First-principles data

CaPt2ZnGe (P4/nmm, no. 129) was studied in PET-OMat-S (machine-learned potential), where its heat of formation equals -0.77 eV atom⁻¹.

Within MACE-MPA-0+D3(BJ) (machine-learned potential), In2Se3S2 (Cm, no. 8) is found to have a heat of formation of -0.32 eV atom⁻¹.

Mg2Y3Sn (P-3m1) was studied in r2SCAN, where its heat of formation equals -0.40 eV atom⁻¹.

LaLuCl2Br4 (C2, no. 5) was studied in r2SCAN (remark: doubtful: it includes the strain energy of another functional's geometry), where its heat of formation equals -2.40 eV atom⁻¹.

NbMn2S6 (C2/m) was studied in LDA (remark: doubtful: it includes the strain energy of another functional's geometry), where its heat of formation equals -0.75 eV atom⁻¹.

Y3As2Bi (P-3m1, no. 164) (P3m1 configuration, 17% heteroatomic pairs) was studied in MS-PBEl (remark: doubtful: it includes the strain energy of another functional's geometry), where its heat of formation equals -1.41 eV atom⁻¹.

Within PBEsol, CsRbMgCrH6 (P3m1, no. 156) (FM ordering) is found to have a heat of formation of -0.19 eV atom⁻¹.

Within PBEsol, AlGa3P2As2 (R3m) is found to have a heat of formation of -0.38 eV atom⁻¹.

CdHg2S2Se (R3m, no. 160) was studied in r2SCAN-L, where its heat of formation equals -0.34 eV atom⁻¹.

MnCo (Pnma) was studied in optB88-vdW (remark: doubtful: it includes the strain energy of another functional's geometry), where its heat of formation equals -0.04 eV atom⁻¹.

YbCoIn5 (P4/mmm, no. 123) was studied in MACE-MPA-0 (machine-learned potential), where its heat of formation equals -0.23 eV atom⁻¹.

CH3GeNO (Pnma, no. 62) was studied in r2SCAN+D3(BJ), where its heat of formation equals -0.23 eV atom⁻¹.